Lu7Pd2Te2 (space group Imm2), r2SCAN structure, axes a < c < b
functional: PBEsol + Boltzmann transport with a constant mean free path
remark: the same calculation in r2SCAN missed its lab check; so anisotropic that a polycrystal's value can lie far from the mean
apparent carrier concentration from the magnitude of the mean Hall coefficient at 295 K: 2.52 ×10²² cm⁻³
μH(295 K) per nm of mean free path: 0.853 cm²/Vs

LuPdGe (space group Imm2, No. 44), r²SCAN geometry, a < c < b setting
functional: PBEsol + Boltzmann transport with a constant mean free path
remark: the same calculation in r2SCAN missed its lab check; so anisotropic that a polycrystal's value can lie far from the mean
apparent carrier concentration from the magnitude of the mean Hall coefficient at 295 K: 1.57 ×10²² cm⁻³
μH(295 K) per nm of mean free path: 1.49 cm²/Vs